Computed values

CaFeIrGe2 (I-4m2), -0.75% biaxial strain in the (100) plane; MACE-MPA-0 (machine-learned potential); strain-induced change in total energy 1.154 meV per atom; average in-plane stress (tensile positive) -1.419 GPa
SnGe₃Si₁₀ (R3m, no. 160), +2% biaxial strain in the (0001) plane, other dimensions held; r2SCAN meta-GGA; strain-induced change in total energy 10.80 meV per atom; average in-plane stress (tensile positive) 3.932 GPa
W₃MoO₁₂ (Pmm2, no. 25), -0.5% biaxial strain in the (010) plane; DFT (PBEsol); strain-induced change in total energy 0.660 meV per atom; average in-plane stress (tensile positive) -1.226 GPa
MoIrCo₅Al (Amm2, no. 38), -1.5% biaxial strain in the (100) plane; MACE-MPA-0 (machine-learned potential); strain-induced change in total energy 7.215 meV per atom; average in-plane stress (tensile positive) -6.641 GPa
SbSe₂ (C2/m, no. 12), -1% biaxial strain in the (001) plane; PET-OMAD-S+D3(BJ) (machine-learned potential); strain-induced change in total energy 1.478 meV per atom; average in-plane stress (tensile positive) -0.976 GPa
TiMnCrO6 (P312), +3.6% shear strain between [0001] and [1-100]; r2SCAN meta-GGA (remark: not the ground state; doubtful: the cells may differ in a second way, such as a distortion that only some of them made, so their differences needn't come from the stated change); strain-induced change in total energy -0.385 meV per atom; shear component of the stress tensor 3.626 GPa
trigonal elemental selenium (P3₁21, no. 152), +4.5% uniaxial strain along [11-20]; MACE-MPA-0+D3(BJ) (machine-learned potential); strain-induced change in total energy 2.174 meV per atom; σ (uniaxial, tension positive) 0.530 GPa
Pt₃Ni (P4/mmm, no. 123), +1.6% uniaxial strain along [001]; EAM (force field); strain-induced change in total energy 1.059 meV per atom; σ (uniaxial, tension positive) 1.532 GPa
Sn2TiO4 (P42/mbc), +1.5% biaxial strain in the (001) plane; PET-OMat-S (machine-learned potential); strain-induced change in total energy 2.191 meV per atom; average in-plane stress (tensile positive) 1.343 GPa
Mn2Mo3Pt2Ni3 (P4/mmm), -1% biaxial strain in the (110) plane; MACE-MPA-0 (machine-learned potential); strain-induced change in total energy 2.475 meV per atom; average in-plane stress (tensile positive) -2.932 GPa
manganese(II) selenate (Cmcm, no. 63), -0.75% biaxial strain in the (001) plane; CHGNet 0.3.0 (machine-learned potential); strain-induced change in total energy 0.336 meV per atom; average in-plane stress (tensile positive) -0.529 GPa
SrCF (C2/m, no. 12), -1.5% biaxial strain in the (001) plane; PET-MAD-S 1.6 (machine-learned potential); strain-induced change in total energy 2.572 meV per atom; average in-plane stress (tensile positive) -1.514 GPa